Computed values

HPbSeBr [C2/m, no. 12], Te_Br, 1 in 6
functional: r2SCAN+rVV10
net spin moment of the cell: 1 μB
largest spin moment on one atom: 0.367 μB

YTiNO2 [I2_12_12_1, no. 24], neutral O_i, 40-atom cell, from the pure elements
functional: LDA
remark: doubtful: it includes the strain energy of another functional's geometry
formation energy: 0.12 eV

BaLaNO [Pmc2_1, no. 26]
functional: r2SCAN0
calculated widest gap near the Fermi level: 2.825 eV
calculated gap between filled and empty levels: 2.825 eV

MgHgZnS3 [P3m1, no. 156], neutral Mg_i, 48-atom cell, from the pure elements
functional: MS-PBEl
remark: doubtful: it includes the strain energy of another functional's geometry
formation energy: 0.13 eV

Ti5Pd [P4/mmm, no. 123], (110)-oriented surface, 8.2 Å film
functional: r2SCAN
mean distance to the nearest neighbour: 2.687 Å
distance between the film's outermost nuclei: 6.401 Å
shortest distance between two atoms: 2.590 Å

Pd6Ge2S [P31m, no. 157], neutral Va_Pd (4-fold site), 27-atom cell
functional: PBEsol
density of states within about 0.4 eV of the Fermi level: 0.386 states/eV per atom

MgYAuCu [F-43m, no. 216], (110)-oriented surface, 4.7 Å film
functional: r2SCAN+D3(BJ)
work function: 3.26 eV

tetragonal SrHfO3, Re_Hf, 1 in 8
functional: PBEsol
remark: doubtful: two programs disagree under PBEsol
largest spin moment on one atom: 1.542 μB

RuPdGa2 [P4/mmm, no. 123], (110)-oriented surface, 8.6 Å film
functional: PBEsol
work function: 4.85 eV

CuSnSb2 [I-42d, no. 122], (110)-oriented surface, 6.5 Å film
functional: HLE17
work function: 5.63 eV

cubic CaSiO3 perovskite [Pm-3m], Pb substituting for Si, 1 in 8
functional: HSE06
calculated widest gap near the Fermi level: 4.082 eV
calculated gap between filled and empty levels: 4.082 eV

TlAuI6 [C2/m, no. 12]
functional: r2SCAN
lattice constant a: 17.04 Å
lattice constant b: 4.712 Å
lattice constant c: 9.869 Å
density: 5.673 g/cm³
mean distance to the nearest neighbour: 2.849 Å
β of the conventional cell: 120.8 °

RbCoBiCl6 [P312, no. 149]
functional: PBEsol
formation energy: -1.11 eV per atom

Mg4Zn3 [R-3, no. 148]
functional: r2SCAN
lattice constant a: 12.32 Å
lattice constant c: 5.768 Å

Sc8P3S4O [R-3m], B substituting for S (site 1 of 2), 1 in 8
functional: PBEsol
substitution energy: 3.15 eV

Ru3GeSi2 [P4/mmm], neutral Ru vacancy (14-fold site), 24-atom cell, from the pure elements
functional: OFR2
remark: doubtful: it includes the strain energy of another functional's geometry
formation energy: 1.82 eV

ST12 Ge, Ta_Ge (site 2 of 2), 4.17% Ta
functional: r2SCAN
lattice constant a: 5.997 Å
lattice constant c: 6.891 Å
mean distance from the doped site to its 4 nearest neighbours: 2.597 Å
change in volume per atom: -1.435 %

ordered Mg0.5Cd0.5Te [Pmc2_1, no. 26], (110)-oriented surface, 4.0 Å film
functional: HSE06
surface energy: 0.23 J/m²

BaNbP2O8 [P-3m1, no. 164]
functional: SevenNet-0 (machine-learned potential)
elastic constant C44: 16.69 GPa
Poisson's ratio (Hill average): 0.376

CaRuIrSi2 [I-4m2, no. 119]
functional: r2SCAN-L
density of states within about 0.4 eV of the Fermi level: 0.410 states/eV per atom

Fe3GaSn2 [P6/mmm, no. 191], neutral Ga_Fe, 36-atom cell, from the pure elements
functional: r2SCAN+rVV10
remark: doubtful: it includes the strain energy of another functional's geometry
formation energy: 1.03 eV

Y6Bi2Sb3Te [C2/m, no. 12]
functional: PBEsol
density of states within about 0.4 eV of the Fermi level: 0.233 states/eV per atom

Fe2Si [P-62m]
functional: HSE06
density of states within about 0.2 eV of the Fermi level: 0.219 states/eV per atom
spin polarisation near the Fermi level: -12.34 %
largest spin moment on one atom: 2.831 μB

FeF3 [I41/amd], Co substituting for Fe, 1 in 8
functional: r2SCAN
substitution energy: 1.82 eV